Computed values

Compound; Space group; Functional; Cell volume per atom [A^3/atom]
cubic perovskite cesium strontium fluoride; -; r2SCAN; 22
AsKS5Si3; P1; r2SCAN; 23